First-principles data

- ZnTe (F-43m) with Cu on 6.25% of the Zn sites (1.1×10²¹ cm⁻³), periodic array of neutral dopants, at the undoped r2SCAN+rVV10 lattice: r²SCAN (remark: not checked against measurements) average linear lattice expansion if the cell were free to relax -0.339 %, solute lattice expansion coefficient (linear strain per solute number density) -3.05 Å^3, theoretical band gap change due to dopant-induced lattice strain alone 0.052 eV
- InGaZnO4 (R3m) with Ge on 4% of the Ga sites (4.9×10²⁰ cm⁻³), crystal with Ga and Zn in separate layers, periodic array of neutral dopants, at the undoped r2SCAN lattice: r²SCAN (remark: not checked against measurements) average linear lattice expansion if the cell were free to relax 0.063 %, relative change in lattice parameter c on relaxing the cell -0.012 %, stress-free strain perpendicular to c 0.100 %, solute lattice expansion coefficient (linear strain per solute number density) 1.28 Å^3, theoretical band gap change due to dopant-induced lattice strain alone -0.005 eV
- HfS2 (P-3m1) with As on 1.04% of the S sites (3.1×10²⁰ cm⁻³), bulk layered crystal, periodic array of neutral dopants, at the undoped r2SCAN+rVV10 lattice: r2SCAN+rVV10 (remark: not checked against measurements) average linear lattice expansion if the cell were free to relax -0.007 %, relative change in lattice parameter c on relaxing the cell -0.197 %, stress-free strain perpendicular to c 0.088 %, solute lattice expansion coefficient (linear strain per solute number density) -0.22 Å^3, theoretical band gap change due to dopant-induced lattice strain alone -0.003 eV
- InGaZnO4 (space group R3m) doped with 1.4×10²¹ cm⁻³ S on 2.78% of the O sites, crystal with Ga and Zn in separate layers, periodic array of neutral dopants, site beside 1 Ga and 3 Zn, at the undoped r2SCAN lattice, site symmetry m: r²SCAN (remark: not checked against measurements; another form is close in energy, and other methods may prefer it) average linear lattice expansion if the cell were free to relax 0.535 %, relative change in lattice parameter c on relaxing the cell 0.919 %, stress-free strain perpendicular to c 0.343 %, solute lattice expansion coefficient (linear strain per solute number density) 3.92 Å^3, theoretical band gap change due to dopant-induced lattice strain alone -0.072 eV
- GaAs (F-43m) with P on 3.12% of the As sites (6.9×10²⁰ cm⁻³), periodic array of neutral dopants, at the undoped r2SCAN lattice: r²SCAN average linear lattice expansion if the cell were free to relax -0.124 %, solute lattice expansion coefficient (linear strain per solute number density) -1.80 Å^3
- InP (F-43m) with Tl on 1.56% of the In sites (3.1×10²⁰ cm⁻³), periodic array of neutral dopants, at the undoped r2SCAN+rVV10 lattice: r²SCAN (remark: not checked against measurements) average linear lattice expansion if the cell were free to relax 0.034 %, solute lattice expansion coefficient (linear strain per solute number density) 1.11 Å^3, theoretical band gap change due to dopant-induced lattice strain alone -0.006 eV
- hexagonal 2H-MoS2 (P63/mmc) with S sites 2.08% occupied by N (7.7×10²⁰ dopants/cm³), bulk layered crystal, periodic array of neutral dopants, at the undoped r2SCAN+rVV10 lattice: r2SCAN+rVV10 (remark: not checked against measurements) average linear lattice expansion if the cell were free to relax -0.230 %, relative change in lattice parameter c on relaxing the cell -0.483 %, stress-free strain perpendicular to c -0.104 %, solute lattice expansion coefficient (linear strain per solute number density) -3.00 Å^3, theoretical band gap change due to dopant-induced lattice strain alone -0.024 eV
- hexagonal 2H-MoSe2 (P63/mmc) with Se sites 1% occupied by Te (3.2×10²⁰ dopants/cm³), bulk layered crystal, periodic array of neutral dopants, at the undoped r2SCAN+rVV10 lattice: r2SCAN+rVV10 (remark: not checked against measurements) average linear lattice expansion if the cell were free to relax 0.096 %, relative change in lattice parameter c on relaxing the cell 0.160 %, stress-free strain perpendicular to c 0.064 %, solute lattice expansion coefficient (linear strain per solute number density) 2.97 Å^3, theoretical band gap change due to dopant-induced lattice strain alone 0.007 eV
- MgZnO2 (Pmc21) with Al on 12.5% of the Zn sites (2.6×10²¹ cm⁻³), ordered alloy, periodic array of neutral dopants, at the undoped r2SCAN lattice: r²SCAN (remark: not checked against measurements) average linear lattice expansion if the cell were free to relax 0.050 %, lattice strain along a if the cell were freed -0.021 %, fractional change in lattice parameter b upon cell relaxation -0.022 %, relative change in lattice parameter c on relaxing the cell 0.192 %, solute lattice expansion coefficient (linear strain per solute number density) 0.19 Å^3, theoretical band gap change due to dopant-induced lattice strain alone -0.007 eV
- Sc-substituted InP (F-43m, 3.12% Sc occupancy on the In site, 6.1×10²⁰ cm⁻³), periodic array of neutral dopants, at the undoped r2SCAN+rVV10 lattice: r²SCAN (remark: not checked against measurements) average linear lattice expansion if the cell were free to relax 0.022 %, solute lattice expansion coefficient (linear strain per solute number density) 0.36 Å^3, theoretical band gap change due to dopant-induced lattice strain alone -0.004 eV
- Pb-substituted GaAs (F-43m, 1.56% Pb occupancy on the Ga site, 3.4×10²⁰ cm⁻³), periodic array of neutral dopants, at the undoped r2SCAN lattice: r²SCAN average linear lattice expansion if the cell were free to relax 0.260 %, solute lattice expansion coefficient (linear strain per solute number density) 7.59 Å^3
- 2H polytype of WSe2 (P63/mmc) with antimony replacing 6.25% of the selenium (2.0×10²¹ dopant atoms per cm³), bulk layered crystal, periodic array of neutral dopants, at the undoped r2SCAN+rVV10 lattice: r2SCAN+rVV10 (remark: not checked against measurements; rough, as the carriers share unlike valleys) average linear lattice expansion if the cell were free to relax 0.466 %, relative change in lattice parameter c on relaxing the cell 0.858 %, stress-free strain perpendicular to c 0.269 %, solute lattice expansion coefficient (linear strain per solute number density) 2.31 Å^3, theoretical band gap change due to dopant-induced lattice strain alone 0.038 eV
- Y-doped GaN (P63mc, 6.25% of Ga sites substituted, 2.7×10²¹ cm⁻³), periodic array of neutral dopants, at the undoped r2SCAN lattice: r²SCAN (remark: not checked against measurements) average linear lattice expansion if the cell were free to relax 1.083 %, relative change in lattice parameter c on relaxing the cell 1.067 %, stress-free strain perpendicular to c 1.091 %, solute lattice expansion coefficient (linear strain per solute number density) 3.94 Å^3, theoretical band gap change due to dopant-induced lattice strain alone -0.217 eV
- Si-substituted GaP (F-43m, 3.12% Si occupancy on the P site, 7.7×10²⁰ cm⁻³), periodic array of neutral dopants, at the undoped r2SCAN lattice: r²SCAN (remark: not checked against measurements) average linear lattice expansion if the cell were free to relax 0.091 %, solute lattice expansion coefficient (linear strain per solute number density) 1.17 Å^3, theoretical band gap change due to dopant-induced lattice strain alone 0.005 eV